Task: estimate the HSE06 hybrid DFT result for Ga on As's site near the interface of pseudomorphic In0.5Ga0.5As on InP(001) (3.8 Å into the In0.5Ga0.5As from interface 1, at a site bonded to 2 Ga + 2 In) (remark: one site in one model; shallow levels aren't counted).
Answer: charge state with minimum formation energy at the In0.5Ga0.5As VBM 0.00 e and thermodynamically stable charge state at EF = E_CBM in In0.5Ga0.5As -1 e